We ran HSE06 on tetragonal O6WY2 (P42/mnm) and found that its computed least direct gap is 4.11 eV.

We ran a fit to the RPA's screening (on r²SCAN's bands) on InGaP2 (P-42c) and found that its inverse range of the screening is 1.21 Å⁻¹.

When a neutral missing O atom in orthorhombic AlFeLi2O4 (C2221) is calculated with r²SCAN+U, the change of the net moment by a vacancy is 2 μB.

When orthorhombic CsPt2Te3 (Pmmn) is calculated with HSE06, the computed band gap is 0.0 eV.

We ran r²SCAN+U+rVV10 on tetragonal Cu2O4S(231) surface (I41/a) (remark: may be polar) and found that its surface energy is 0.4 J/m².

When CaCu4Sn (F-43m) is calculated with PBEsol, the bulk modulus is 103 GPa.

When hexagonal Ca3O13Sr2V3 (P-6) is calculated with r²SCAN+rVV10, the density is 3.66 g/cm³ and the cohesive energy is 6.04 eV/atom.

We ran r2SCAN on tetragonal Pt4W(231) surface (I4/m) and found that its surface energy is 2.2 J/m².

We ran r2SCAN on orthorhombic AsCZr4(130) surface (Cmc21) and found that its work function is 3.6 eV.

When the (100) surface of CuPd6PtS8 (P-4) (slab: large) is calculated with r2SCAN, the adsorption energy of H by r2SCAN is -0.26 eV, the adsorption energy of S by r2SCAN is 0.35 eV and the adsorption energy of H less that of S by r2SCAN is -0.62 eV.

When rhombohedral AcBaS2(10-17) surface (R-3m) is calculated with r2SCAN, the work function is 2.3 eV.

When monoclinic F6PbRb2Sr (P21/c) (element: F, temperature: 800, vacancies: 0) is calculated with PET-MAD corrected by r²SCAN+U, by classical dynamics, the activation energy of F's diffusion in the perfect crystal, in dynamics under a potential corrected by DFT is 0.93 eV.

We ran r2SCAN on hexagonal Cu3Ti (P63/mmc) and found that its density is 7.77 g/cm³, its energy above competing phases is 176 meV/atom, its cohesive energy is 4.02 eV/atom and its states at Fermi level is 0.38 per eV per atom.

We ran HSE06 on triclinic Al7Sb2Te8 (P1) and found that its computed band gap is 1.9 eV.

When orthorhombic Cu2La3N4Sr (Amm2) is calculated with r2SCAN, the surface energy of the lowest termination of the easiest face is 0.66 J/m² and the work function of the lowest termination of the easiest face is 1.79 eV.

When monoclinic Hf4NaP7U2 (C2/m) is calculated with r2SCAN, the volume is 20 Å³ per atom.